| crystal | space group | case | functional | remark | result |
|---|---|---|---|---|---|
| Hf2Zr2CoRuSi4 | #8 | - | TPSS | doubtful: it includes the strain energy of another functional's geometry | energy relative to the composition-weighted average of HfZrCoSi2 and HfZrRuSi2 in their C2/m forms 10.21 meV per atom |
| ZrTiPdIn | P4mm | - | HSE06 | - | DOS within ~0.2 eV of E_F 0.710 states/eV per atom; mean magnitude of the group velocity on the Fermi surface 3.618 10⁵ m/s |
| YSc4InN6 | #164 | P_{N} center (next to 3 Sc and 3 Y), 1 in 18 | PBEsol | - | computed HOMO-LUMO gap 0.021 eV |
| Sr2Au4AlSn3 | #115 | Eu_{Sr} center, 1 in 6 | PBEsol | - | length of lattice vector a 4.547 angstrom; c-axis lattice parameter 11.29 angstrom; average distance from the impurity site to the 16 nearest atoms 3.543 angstrom; relative change in mean atomic volume -0.542 % |
| CdSiN2(110) | #122 | 10.1 Å film | HSE06 | - | computed band gap 2.63 eV |
| PuCoC2(010) | #38 | 6.7 Å film | r2SCAN | doubtful | WF 3.87 eV |
| InSeF | #12 | isolated sheet, 1 layer | HSEsol | - | computed band gap 2.82 eV |
| Cs2ReFBr5 | I4mm | - | PBEsol | not the ground state | magnetic moment per atom 0.33 μ_B/atom |
| Y2Ni3ZnGa4 | P-4m2 | neutral Ni vacancy (5-fold site), 30-atom cell, from the pure elements | r2SCAN | - | energy of formation 0.96 eV |
| rock salt MgSe | - | Si_{Mg} center, 1 in 27 | PBEsol | - | energy of substitution 2.74 eV |
| MgHfPd2 | #194 | - | PBEsol | - | DOS within ~0.4 eV of E_F 0.589 states/eV per atom |
| Pd2Al | #62 | Ga_{Pd} center (site 2 of 2), 1 in 16 | HISS | - | DOS within ~0.4 eV of E_F 0.191 states/eV per atom |